{"formula": "C12H15NO5", "sg": "P21", "xc": "r2SCAN+rVV10", "hole mass (along b) [m_e]": 1.3, "hole mass (along a) [m_e]": 11, "hole mass (normal to the ab plane) [m_e]": 43}
{"formula": "C7H9CoNO7", "sg": "P-1", "xc": "r2SCAN+U+rVV10", "hole mass (at 8° from [1−10]) [m_e]": 1.5, "hole mass (at 15° from [110]) [m_e]": 2.8}
{"formula": "In2NiNa3O6", "sg": "C2/m", "xc": "r2SCAN+U", "hole mass (along b) [m_e]": 4.4, "hole mass (at 7° from [101]) [m_e]": 8.4, "hole mass (at 10° from [10−1]) [m_e]": 14}
{"formula": "NdSeO3Cl", "sg": "Pnma", "xc": "r2SCAN meta-GGA", "hole mass (along c) [m_e]": 4.8, "hole mass (along a) [m_e]": 7.2, "hole mass (along b) [m_e]": 14}
{"formula": "Cm2O2(CN2)", "sg": "P-3m1", "xc": "r2SCAN meta-GGA", "hole mass (in the ab plane) [m_e]": 3.4, "hole mass (along c) [m_e]": 4.6}
{"formula": "Cs2Cr2UO15N2", "sg": "P-1", "xc": "r2SCAN meta-GGA", "hole mass (at 2° from [1−1−1]) [m_e]": 33}
{"formula": "La2P3N7", "sg": "C2/c", "xc": "r2SCAN meta-GGA", "hole mass (along [101]) [m_e]": 1.5, "hole mass (along [10−1]) [m_e]": 2.5, "hole mass (along b) [m_e]": 4.8}
{"formula": "LiSr2B5O10", "sg": "P21/m", "xc": "r2SCAN meta-GGA", "hole mass (at 4° from [101]) [m_e]": 2.9, "hole mass (along b) [m_e]": 5.0, "hole mass (at 18° from [10−1]) [m_e]": 28}
{"formula": "NaZnAsO4", "sg": "P63", "xc": "r2SCAN meta-GGA", "hole mass (in the ab plane) [m_e]": 28, "hole mass (along c) [m_e]": 3.8}
{"formula": "Sn2SeI2", "sg": "R-3m", "xc": "r2SCAN+rVV10", "hole mass (in the ab plane) [m_e]": 0.22, "hole mass (along c) [m_e]": 0.43}
{"formula": "UCs2SBr5", "sg": "I4mm", "xc": "r2SCAN+U", "hole mass (in the ab plane) [m_e]": 7.9, "hole mass (along c) [m_e]": 2.0}
{"formula": "GaBaLiAs2", "sg": "C2/m", "xc": "r2SCAN meta-GGA", "hole mass (along a) [m_e]": 0.16, "hole mass (normal to the ab plane) [m_e]": 0.53, "hole mass (along b) [m_e]": 1.7}
{"formula": "C15H13N3OS2", "sg": "P-1", "xc": "r2SCAN+rVV10", "hole mass (at 3° from [111]) [m_e]": 3.4, "hole mass (at 23° from [1−11]) [m_e]": 9.5}
{"formula": "BiRb4Cs2Sb", "sg": "P-6m2", "xc": "r2SCAN+rVV10", "hole mass (in the ab plane) [m_e]": 2.7, "hole mass (along c) [m_e]": 2.4}
{"formula": "BeNa2PH", "sg": "P21/m", "xc": "r2SCAN meta-GGA", "hole mass (at 7° from the normal to the bc plane) [m_e]": 0.74, "hole mass (along b) [m_e]": 2.0, "hole mass (at 7° from c) [m_e]": 3.0}
{"formula": "Zn2Rb2OS2", "sg": "C2/m", "xc": "r2SCAN meta-GGA", "hole mass (along b) [m_e]": 0.52, "hole mass (at 11° from a) [m_e]": 4.5, "hole mass (at 11° from the normal to the ab plane) [m_e]": 6.4}
{"formula": "Ac2LaCs3S6", "sg": "C2/m", "xc": "r2SCAN+rVV10", "hole mass (at 9° from a) [m_e]": 1.7, "hole mass (along b) [m_e]": 1.8, "hole mass (at 9° from the normal to the ab plane) [m_e]": 2.3}
{"formula": "ZrPu2K3Te6", "sg": "C2/m", "xc": "r2SCAN+rVV10", "hole mass (along b) [m_e]": 14, "hole mass (at 8° from the normal to the ab plane) [m_e]": 28}
{"formula": "ScHCl2", "sg": "P63/mmc", "xc": "r2SCAN+rVV10", "hole mass (in the ab plane) [m_e]": 1.7, "hole mass (along c) [m_e]": 0.89}
{"formula": "Y13Gd3O24", "sg": "P1", "xc": "r2SCAN meta-GGA", "hole mass (at 13° from the normal to the ac plane) [m_e]": 5.9, "hole mass (at 5° from [10−1]) [m_e]": 6.0, "hole mass (at 13° from [101]) [m_e]": 10}
{"formula": "C13H16N2O5", "sg": "P-1", "xc": "r2SCAN+rVV10", "hole mass (at 7° from a) [m_e]": 13, "hole mass (at 12° from [011]) [m_e]": 18}
{"formula": "Rb2MnTe2", "sg": "Ibam", "xc": "r2SCAN+rVV10", "hole mass (along c) [m_e]": 2.6, "hole mass (along a) [m_e]": 8.2}
{"formula": "VAg3SeS3", "sg": "R3m", "xc": "r2SCAN+rVV10", "hole mass (in the ab plane) [m_e]": 0.81, "hole mass (along c) [m_e]": 0.88}
{"formula": "Cr2TlK3O8", "sg": "P-3m1", "xc": "r2SCAN meta-GGA", "hole mass (in the ab plane) [m_e]": 3.1, "hole mass (along c) [m_e]": 31}